Calculated properties

A neutral interstitial Ar atom in Hf₄BaS₈ (space group R3̄m) (26 atoms per supercell) was studied in r²SCAN, where its greatest distance moved by any host atom equals 0.147 angstrom.